DFT results

At the rev-vdW-DF2 level, TiMnTe8 (P422) shows a volume of 29 Å³ per atom.
According to r2SCAN, MgCoAs (Pnma) has a volume of 14 Å³ per atom.